First-principles data

Compound & Case & Method & Remark & Result \\
\hline
gaseous SnF2(OH) & name: difluoro(hydroxo)tin & binary-encounter-Bethe (BEB) theory on Hartree-Fock orbitals with an ωB97M-V threshold & not checked against measurements & peak electron-impact TICS 6.54 Å²; electron energy at the ionization cross section maximum 100 eV \\
gaseous NbO(NH2) & name: amidooxoniobium & binary-encounter-Bethe (BEB) theory on Hartree-Fock orbitals with an ωB97M-V threshold & not checked against measurements; Hartree-Fock's electronic state may differ from DFT's & peak electron-impact TICS 8.81 Å²; electron energy at the ionization cross section maximum 76 eV \\
gaseous Co(CO)2(NO) & name: dicarbonyl(nitrosyl)cobalt & binary-encounter-Bethe (BEB) theory on Hartree-Fock orbitals with an ωB97M-V threshold & not checked against measurements; its ionization threshold is unsure; Hartree-Fock's electronic state may differ from DFT's; spin-contaminated & peak electron-impact TICS 10.2 Å²; electron energy at the ionization cross section maximum 106 eV \\
gaseous CHCl2Br & name: bromodichloromethane & binary-encounter-Bethe (BEB) theory on Hartree-Fock orbitals with an ωB97M-V threshold & not checked against measurements & peak electron-impact TICS 11.9 Å²; electron energy at the ionization cross section maximum 70 eV \\
gaseous Sn(CF3) & name: (trifluoromethyl)tin & binary-encounter-Bethe (BEB) theory on Hartree-Fock orbitals with an ωB97M-V threshold & not checked against measurements & peak electron-impact TICS 8.02 Å²; electron energy at the ionization cross section maximum 86 eV \\
gaseous TiCp(NH2)2 & name: diamido(cyclopentadienyl)titanium & binary-encounter-Bethe (BEB) theory on Hartree-Fock orbitals with an ωB97M-V threshold & not checked against measurements; Hartree-Fock's electronic state may differ from DFT's & peak electron-impact TICS 21.2 Å²; electron energy at the ionization cross section maximum 71 eV \\
gaseous guan & name: the neutral radical of the N,N'-diisopropyl-2-dimethylamidoguanidinato ligand & binary-encounter-Bethe (BEB) theory on Hartree-Fock orbitals with an ωB97M-V threshold & - & peak electron-impact TICS 28.0 Å² \\
gaseous InMe2(SiMe3) & name: dimethyl(trimethylsilyl)indium & binary-encounter-Bethe (BEB) theory on Hartree-Fock orbitals with an ωB97M-V threshold & not checked against measurements & peak electron-impact TICS 22.5 Å²; electron energy at the ionization cross section maximum 71 eV \\
gaseous GaCl2(NMe2) & name: dichloro(dimethylamido)gallium & binary-encounter-Bethe (BEB) theory on Hartree-Fock orbitals with an ωB97M-V threshold & not checked against measurements & peak electron-impact TICS 16.0 Å²; electron energy at the ionization cross section maximum 76 eV \\
gaseous Zr(OtBu)3 & name: tris(tert-butoxo)zirconium & binary-encounter-Bethe (BEB) theory on Hartree-Fock orbitals with an ωB97M-V threshold & not checked against measurements; Hartree-Fock's electronic state may differ from DFT's & peak electron-impact TICS 39.9 Å²; electron energy at the ionization cross section maximum 79 eV \\
gaseous PtMe3 & name: trimethylplatinum & binary-encounter-Bethe (BEB) theory on Hartree-Fock orbitals with an ωB97M-V threshold & not checked against measurements; Hartree-Fock's electronic state may differ from DFT's & peak electron-impact TICS 15.2 Å²; electron energy at the ionization cross section maximum 74 eV \\
gaseous Mo(NtBu)2 & name: bis(tert-butylimido)molybdenum & binary-encounter-Bethe (BEB) theory on Hartree-Fock orbitals with an ωB97M-V threshold & not checked against measurements; Hartree-Fock's electronic state may differ from DFT's; a ground state's spin is unsure & peak electron-impact TICS 29.7 Å²; electron energy at the ionization cross section maximum 75 eV \\
gaseous Sn(SH)4 & name: tetrakis(sulfanyl)tin & binary-encounter-Bethe (BEB) theory on Hartree-Fock orbitals with an ωB97M-V threshold & not checked against measurements & peak electron-impact TICS 18.8 Å²; electron energy at the ionization cross section maximum 62 eV \\
gaseous SnH3(NHMe) & name: trihydrido(methylamido)tin & binary-encounter-Bethe (BEB) theory on Hartree-Fock orbitals with an ωB97M-V threshold & not checked against measurements & peak electron-impact TICS 10.4 Å²; electron energy at the ionization cross section maximum 67 eV \\
gaseous NbH3 & name: niobium trihydride & binary-encounter-Bethe (BEB) theory on Hartree-Fock orbitals with an ωB97M-V threshold & not checked against measurements; Hartree-Fock's electronic state may differ from DFT's; a structure keeps a stray imaginary mode & peak electron-impact TICS 7.34 Å²; electron energy at the ionization cross section maximum 59 eV \\
gaseous WI & name: tungsten monoiodide & binary-encounter-Bethe (BEB) theory on Hartree-Fock orbitals with an ωB97M-V threshold & not checked against measurements; its ionization threshold is unsure; Hartree-Fock's electronic state may differ from DFT's & peak electron-impact TICS 12.1 Å²; electron energy at the ionization cross section maximum 52 eV \\
gaseous AlCl2(NHMe) & name: dichloro(methylamido)aluminium & binary-encounter-Bethe (BEB) theory on Hartree-Fock orbitals with an ωB97M-V threshold & not checked against measurements & peak electron-impact TICS 13.6 Å²; electron energy at the ionization cross section maximum 72 eV \\
gaseous Co(OMe)2 & name: dimethoxocobalt & binary-encounter-Bethe (BEB) theory on Hartree-Fock orbitals with an ωB97M-V threshold & not checked against measurements; Hartree-Fock's electronic state may differ from DFT's & peak electron-impact TICS 11.6 Å²; electron energy at the ionization cross section maximum 90 eV \\
gaseous AlMe2(OH) & name: hydroxodimethylaluminium & binary-encounter-Bethe (BEB) theory on Hartree-Fock orbitals with an ωB97M-V threshold & not checked against measurements & peak electron-impact TICS 10.5 Å²; electron energy at the ionization cross section maximum 74 eV \\
gaseous InF3(C2H4) & name: (ethylene)trifluoroindium & binary-encounter-Bethe (BEB) theory on Hartree-Fock orbitals with an ωB97M-V threshold & not checked against measurements & peak electron-impact TICS 10.5 Å²; electron energy at the ionization cross section maximum 106 eV \\
gaseous Ga(OMe)2 & name: dimethoxogallium & binary-encounter-Bethe (BEB) theory on Hartree-Fock orbitals with an ωB97M-V threshold & not checked against measurements & peak electron-impact TICS 11.4 Å²; electron energy at the ionization cross section maximum 86 eV \\
gaseous LuH3 & name: lutetium trihydride & binary-encounter-Bethe (BEB) theory on Hartree-Fock orbitals with an ωB97M-V threshold & not checked against measurements; Hartree-Fock's electronic state may differ from DFT's & peak electron-impact TICS 6.27 Å²; electron energy at the ionization cross section maximum 62 eV \\
gaseous InO2 & name: indium dioxide & binary-encounter-Bethe (BEB) theory on Hartree-Fock orbitals with an ωB97M-V threshold & not checked against measurements & peak electron-impact TICS 6.59 Å²; electron energy at the ionization cross section maximum 95 eV \\
gaseous LuH2 & name: lutetium dihydride & binary-encounter-Bethe (BEB) theory on Hartree-Fock orbitals with an ωB97M-V threshold & not checked against measurements; Hartree-Fock's electronic state may differ from DFT's & peak electron-impact TICS 6.11 Å²; electron energy at the ionization cross section maximum 57 eV \\
gaseous ZnEt(OMe) & name: ethyl(methoxo)zinc & binary-encounter-Bethe (BEB) theory on Hartree-Fock orbitals with an ωB97M-V threshold & not checked against measurements & peak electron-impact TICS 12.7 Å²; electron energy at the ionization cross section maximum 82 eV \\
gaseous In(MeCp)Me & name: methyl(methylcyclopentadienyl)indium & binary-encounter-Bethe (BEB) theory on Hartree-Fock orbitals with an ωB97M-V threshold & not checked against measurements & peak electron-impact TICS 21.2 Å²; electron energy at the ionization cross section maximum 72 eV \\
gaseous RuBr2 & name: ruthenium dibromide & binary-encounter-Bethe (BEB) theory on Hartree-Fock orbitals with an ωB97M-V threshold & not checked against measurements; Hartree-Fock's electronic state may differ from DFT's & peak electron-impact TICS 12.4 Å²; electron energy at the ionization cross section maximum 64 eV \\
gaseous Rh(NH2)2 & name: diamidorhodium & binary-encounter-Bethe (BEB) theory on Hartree-Fock orbitals with an ωB97M-V threshold & not checked against measurements; its ionization threshold is unsure; Hartree-Fock's electronic state may differ from DFT's & peak electron-impact TICS 10.7 Å²; electron energy at the ionization cross section maximum 80 eV \\
gaseous N2F4 & name: tetrafluorohydrazine & binary-encounter-Bethe (BEB) theory on Hartree-Fock orbitals with an ωB97M-V threshold & - & peak electron-impact TICS 6.66 Å² \\
gaseous ZnCl(dmae) & name: chloro(2-dimethylaminoethoxo)zinc & binary-encounter-Bethe (BEB) theory on Hartree-Fock orbitals with an ωB97M-V threshold & not checked against measurements & peak electron-impact TICS 18.8 Å²; electron energy at the ionization cross section maximum 83 eV \\
gaseous CHClBr2 & name: dibromochloromethane & binary-encounter-Bethe (BEB) theory on Hartree-Fock orbitals with an ωB97M-V threshold & not checked against measurements & peak electron-impact TICS 12.7 Å²; electron energy at the ionization cross section maximum 67 eV \\
gaseous CH3CHFCH3 & name: 2-fluoropropane & binary-encounter-Bethe (BEB) theory on Hartree-Fock orbitals with an ωB97M-V threshold & its ionization threshold is unsure & peak electron-impact TICS 8.51 Å² \\